* amorphous InGaZnO_x (In/Ga/Zn molar ratio 5/1/3), H atom (of a hydroxyl; nearest O at 0.977 and 2.06 Å; its O has Zn at 2.10 Å (which has 5 O), In at 2.16 Å (6 O), In at 2.23 Å (5 O)) at interstitial H (charge +1; as a hydroxyl; nearest metals Zn at 2.4 Å, Zn at 2.5 Å, Zn at 2.5 Å, In at 2.6 Å and In at 2.7 Å): r²SCAN (remark: such values missed their lab check, which had only other elements; a learned potential made the glass; the structure isn't a minimum in HSE06; includes a lasting rearrangement of the glass) C_Q (e²qQ/h) of ²H 0.261 MHz, asymmetry parameter of the nuclear quadrupole interaction 0.02
* CH3 adsorbed on Ru(0001) precovered with 1.3 (Cp) per nm², 1.59 nm² cell: rev-vdW-DF2 total net Bader charge summed over the adsorbate atoms -0.32 e, ΔΦ (after minus before adsorption) -0.17 eV, highest adsorbate normal-mode frequency (harmonic approximation) 2769 cm^-1
* amorphous InGaZnO_x (In/Ga/Zn molar ratio 4/1/1), In atom (neighbours O at 2.14, 2.16, 2.17, 2.22, 2.26 and 2.48 Å; nearest metal Zn at 3.18 Å), quenched, defect-free, sample ID 7: LAK ΔSCF on r2SCAN geometries (remark: not checked against measurements; a learned potential made the glass) EB(In 3d) − ⟨EB(In 3d, defect-free film)⟩ 0.63 eV
* 1L MoS2, adsorbed hydrogen at an areal density of 2.9 atoms/nm², 1.40 nm^2 surface supercell: r2SCAN+rVV10 (remark: a rebuilt layer, which a real surface needn't reach; from a provisional projection) initial-state average ICOHP of the back bonds to S left unbroken, for surface Mo that gains 2 added H neighbors -3.46 eV, ICOHP_avg,after of retained Mo–S back bonds for surface Mo coordinated by 2 added H -3.48 eV
* Dy2O3 (Ia-3), Ru on Dy's site, on the 8a site with 6 O neighbours at a mean 2.28 Å: DD-RSH-CAM (remark: less sure for a partly filled d or f shell; a charge may not be stable; the host's gap may be too wide) (-3/-2) triple acceptor level above the valence band 6.45 eV, (-3/-2) triple acceptor level below the conduction band 0.28 eV
* magnesium oxide (Fm-3m), V_Mg-Ga_Mg associate, charge +2, spin 3/2, about C2v symmetry, nucleus: O with 6 Mg at 2.07 to 2.16 Å, 2.93 Å from the atom with the most spin, mean of 4 alike: HSE Fermi contact hyperfine coupling a_iso of ¹⁷O -0.82 MHz, anisotropic ¹⁷O hyperfine coupling constant b (A∥ = a + 2b) -1.94 MHz, ¹⁷O CQ -0.78 MHz, nuclear quadrupole coupling asymmetry η 0.45, integrated spin magnetization in the atom's Voronoi volume 0.032 electrons, PAW-sphere s spin population of the atom 0.001 electrons
* rutile titanium dioxide, Co_Ti defect, net spin moment: 2 μB for charge +1, 1 μB for charge 0: HISS + one-dimensional multiphonon theory with HSE06 coupling (remark: one charge is never the lowest (negative U); the same atoms are lower as another defect; a lower electronic state was found; a real capture probably passes through an excited state; depends on the cell's size; the host also self-traps holes; from an extrapolated curve; such values missed their lab check badly, and real capture can be far faster) hole capture cross section by direct multiphonon emission at 300 K for the defect in charge state 0 4.8e-15 cm²
* amorphous InGaZnO_x (In/Ga/Zn molar ratio 2/1/3), O atom (neighbours In at 2.14 Å (which has 5 O), In at 2.24 Å (6 O), In at 2.26 Å (5 O), In at 2.30 Å (6 O)), sample 4, generated by quenching, no defect introduced, smeared by 1 eV, energy axis anchored to the peak position measured for ZnO: r2SCAN with half a core hole (remark: such values missed their lab check; a learned potential made the glass) photon energy at which the O K-edge absorption cross section first reaches 0.25 Mb 531.24 eV, spectral centroid Ec of the oxygen K-edge absorption in the range 528 to 548 eV 538.14 eV, O K-edge XAS peak position (1st of 3 peaks) 533.0 eV, O K-edge absorption peak energy (2nd of 3 peaks) 537.7 eV, E_peak (O K-edge absorption, peak 3 of 3) 546.4 eV
* α-gallium nitride, K_Ga defect, charge -1, spin 1/2, about Cs symmetry, nucleus: Ga with 4 N at 1.94 to 1.95 Å, 3.27 Å from the atom with the most spin: DD-PBE0 on HSE06 geometries ⁶⁹Ga nuclear quadrupole coupling eQV_zz/h 3.54 MHz, integrated spin magnetization in the atom's Voronoi volume -0.002 electrons
* theta-alumina, V_O-Mg_Al associate, charge 0, spin 1/2, on the O site with 3 Al at a mean 1.83 Å and the Al site with 6 O at a mean 1.93 Å, about C1 symmetry, nucleus: Al with 5 O at 1.85 to 1.91 Å, 3.45 Å from the atom with the most spin: DD-PBE0 on HSE06 geometries (remark: this charge is never the stable one) ²⁷Al quadrupolar coupling constant 9.08 MHz, integrated spin magnetization in the atom's Voronoi volume 0.118 electrons
* IGZO (P2/m), N_O-Li_Zn associate, cations ordered, O site, first shell of 2 Ga + 2 Zn with mean distance 2.03 Å, m_tot = 2 μB at q = +2 and 1 μB at q = +1, metastable (not lowest-energy) state at q = +2: HSE (remark: one charge is never the lowest (negative U); such barriers missed their lab check, and real ones can be far lower) classical barrier for electron capture at charge state +2 (configuration-coordinate diagram) 0.06 eV, non-radiative electron-capture barrier by Marcus theory, starting from charge state +2 0.10 eV, classical barrier for hole capture at charge state +1 (configuration-coordinate diagram) 0.05 eV, hole capture barrier from Marcus theory (initial charge state +1) 0.06 eV
* beta-Ga2O3 (C2/m) containing 1.6×10²¹ rhenium atoms per cubic centimeter in place of 4.17% of its gallium atoms, r2SCAN cell dimensions of the dopant-free crystal, periodic neutral dopants on 6-coordinate sites with O ligands, local point group m, spin-orbit effects excluded: TASK on r2SCAN geometries (remark: not checked against measurements; one dopant per cell can't show mixed charge states; dopant states pin the Fermi level, so the carrier count is an estimate) ratio of free-electron concentration to dopant concentration 0.03